Computed values

- Ni3Ca2P (space group R-3m): DFT (PBEsol) enthalpy of formation -0.46 eV atom⁻¹
- RuKF2Cl2 (space group P4/mmm): mBEEF (remark: doubtful: it includes the strain energy of another functional's geometry) enthalpy of formation -1.69 eV atom⁻¹
- Hf2ZrSeS5 (space group Cm): rev-vdW-DF2 enthalpy of formation -1.66 eV atom⁻¹
- CdHf2C (space group Cmcm): PET-OMAD-S (machine-learned potential) enthalpy of formation -0.62 eV atom⁻¹
- LaBaGe2 (space group Cmcm): HSE06 hybrid DFT (remark: doubtful: it includes the strain energy of another functional's geometry) enthalpy of formation -0.78 eV atom⁻¹
- CdAl7Ir2Ca2 (space group P2/m): PET-MAD-S 1.6 (machine-learned potential) enthalpy of formation -0.54 eV atom⁻¹
- Rh2MnGe4 (space group P4/mmm): BEEF-vdW enthalpy of formation -0.15 eV atom⁻¹
- B19 IrMo: DFT-LDA enthalpy of formation -0.35 eV atom⁻¹
- Ti2CoAl3 (space group Cmmm): DFT (PBEsol) enthalpy of formation -0.38 eV atom⁻¹
- AuNi2Fe (space group R-3m): PET-OMat-S (machine-learned potential) enthalpy of formation 0.11 eV atom⁻¹
- Zr4Sn4CN (space group C2/m): HSE06 hybrid DFT (remark: doubtful: it includes the strain energy of another functional's geometry) enthalpy of formation 0.34 eV atom⁻¹
- Ta3RhFe2Al3 (space group P-62m): DFT (PBEsol) enthalpy of formation -0.40 eV atom⁻¹